Simulation summary

1. tetragonal HfO2: PET-MAD-S 1.6 (machine-learned potential) (remark: without LO-TO splitting) top zone-centre optical mode 685 1/cm [lab value: HfO2 (monoclinic, P21/c): highest zone-centre phonon = 774 cm⁻¹ (highest Raman-active mode, Raman spectroscopy)]
2. F (space group I4/m), at 1 GPa: rVV10 (remark: without LO-TO splitting) top zone-centre optical mode 917 1/cm
3. AgO (space group P42/mmc, no. 131): PBEsol (remark: without LO-TO splitting) top zone-centre optical mode 474 1/cm
4. ScGaAl2N4 (space group Pmm2): PBEsol (remark: without LO-TO splitting) top zone-centre optical mode 697 1/cm
5. Sc2Se3 (space group R-3): PET-OMAD-S (machine-learned potential) (remark: without LO-TO splitting) top zone-centre optical mode 310 1/cm
6. ScZrPSe (space group R3m, no. 160): PET-MAD-S 1.6 (machine-learned potential) (remark: without LO-TO splitting) top zone-centre optical mode 373 1/cm
7. ZnRuGa (space group Pmmm, no. 47): SOGGA (remark: without LO-TO splitting) top zone-centre optical mode 312 1/cm
8. ordered In0.75Al0.25Sb0.5As0.5 (space group C2, no. 5): PBEsol (remark: without LO-TO splitting) top zone-centre optical mode 330 1/cm